Calculated properties

Compound & Symmetry & System & Functional & Remark & Result \\
\hline
Cd2Zn4S3Te3 & P3m1 & neutral S vacancy (next to 4 Zn), 48-atom cell & HSE06 hybrid DFT & - & calculated widest gap near the Fermi level 1.040 eV; calculated gap between filled and empty levels 1.040 eV \\
Pt3Cu7 & P-1, no. 2 & neutral Cu vacancy (VCu) (site 1 of 4), Pt-rich environment, 30 atoms per supercell & MACE-MPA-0 (machine-learned potential) & - & formation energy 1.1 eV \\
Hf5Sn3 & P63/mcm, no. 193 & neutral B interstitial (B_i), Hf-rich environment, 32 atoms per supercell & HSE06 hybrid DFT & doubtful: it includes the strain energy of another functional's geometry & formation energy -2.2 eV \\
NiPd5C2 & C2, no. 5 & - & BEEF-vdW & - & calculated band gap 0.0 eV \\
Y2Fe3Al & R-3m, no. 166 & neutral O interstitial (O_i), simulation box of 24 atoms & DFT (PBEsol) & - & density of states within about 0.4 eV of the Fermi level 0.919 states/eV per atom; spin polarisation near the Fermi level -18.97 %; net spin moment of the cell 13.26 μB; largest spin moment on one atom 1.594 μB \\
RuAsSe(100) surface & P21, no. 4 & 11.2-Å-thick slab & HSE06 hybrid DFT & - & calculated band gap 0.6 eV \\
BaGaAl & P-6m2 & (11-20) surface, 13.3 Å film & r2SCAN meta-GGA & - & density of states within about 0.2 eV of the Fermi level 0.678 states/eV per atom \\
BaWFeP2 & I-4m2, no. 119 & - & r2SCAN meta-GGA & - & net magnetic moment 0.5 μB per atom \\
RbK2Mn2F7 & I4/mmm & Al substituting for Mn, 1 in 4 & SCAN+rVV10 & not the ground state; doubtful: the moment doesn't fit the electron count, so bands are partly filled on this k-mesh & net spin moment of the cell 14.6 μB; largest spin moment on one atom 4.603 μB \\
Cu4TlS3 & P4/mmm, no. 123 & neutral S-on-Tl antisite defect (STl), supercell size: 32 atoms, reference: pure elements & DFT (PBEsol) & - & formation energy 1.7 eV \\
Ti2GeO6(001) surface & P42/mnm, no. 136 & 13.2-Å-thick slab & DFT (PBEsol) & - & surface energy 1.9 J/m² \\
MoWRh4 & P-1 & - & DFT (PBEsol) & - & volume 14 Å³ per atom \\